davidlloydite (Zn₃(AsO₄)₂·4H₂O), mobile holes (h⁺) by r2SCAN+SOC (remark: The holes are so heavy that they may hop rather than move in bands, which the calculation assumes) -> Seebeck coefficient at 300 K and a carrier concentration of 1e+18 cm⁻³ 767 μV/K, Seebeck coefficient at 300 K and a carrier concentration of 1e+19 cm⁻³ 569 μV/K, Seebeck coefficient at 300 K and a carrier concentration of 1e+20 cm⁻³ 371 μV/K, Seebeck coefficient at 300 K and a carrier concentration of 1e+21 cm⁻³ 175 μV/K
LiAlSe2 [Pna21], holes by r2SCAN+SOC -> Seebeck coefficient at 300 K and a carrier concentration of 1e+18 cm⁻³ 516 μV/K, Seebeck coefficient at 300 K and a carrier concentration of 1e+19 cm⁻³ 323 μV/K, Seebeck coefficient at 300 K and a carrier concentration of 1e+20 cm⁻³ 163 μV/K, Seebeck coefficient at 300 K and a carrier concentration of 1e+21 cm⁻³ 61 μV/K